BiCaO₂I [I4mm, No. 107] by rMGGAC → median ħω of optical transitions 6.998 eV
beta-BeO by HSE06 → median ħω of optical transitions 16.30 eV
NaBC [P6₃/mmc, No. 194] by HSE06+BSE → median ħω of optical transitions 3.202 eV
Be₂TeO [Cmmm, No. 65] by HSE06 → median ħω of optical transitions 6.720 eV
ScNaRb₂Cl₆ [Fm3̄m, No. 225] by PBEsol (remark: doubtful: two programs disagree under PBEsol) → median ħω of optical transitions 9.143 eV
3R delafossite CuYO₂ by HSE06+BSE → median ħω of optical transitions 6.431 eV
NaAuF2 [P63/mmc] by PBEsol → median ħω of optical transitions 3.899 eV
NbAgO₃ [P4mm, No. 99] by PBEsol → median ħω of optical transitions 5.278 eV